formula	system	functional	remark	initial-state In 1s binding-energy shift (relative to its element's mean in the defect-free film) [eV]	initial-state In 1s binding-energy shift (relative to the same atom without the defect) [eV]
amorphous In-Zn-O with In:Zn = 2:1	In atom (bonded to 5 O; 2.55 Å from the defect) at interstitial H (charge -1; as a hydroxyl; nearest metals In at 2.4 Å, In at 2.5 Å, Zn at 2.6 Å, In at 2.7 Å and In at 2.8 Å)	r2SCAN meta-GGA	not checked against measurements; a learned potential made the glass; it may ionize in a larger cell; metals trap two of the electrons, and in HSE06 such forms are almost never as stable as charge +1; includes a lasting rearrangement of the glass; without the cell's charged background, about 0.2 eV higher per unit of positive charge; with the core hole its sign may differ	0.35	0.05